Calculated properties

- gallium substituting for silicon near the interface of amorphous SiO$_{2}$ on amorphous InGaZnO$_{4}$, distance to interface 1 = 1.3 Å, in a-SiO$_{2}$, O coordination number 4: r2SCAN (remark: one site in one model; shallow levels aren't counted) stable charge with the Fermi level at the VBM of amorphous InGaZnO4 0.00 e, stable charge with the Fermi level at the CBM of amorphous InGaZnO4 -1 e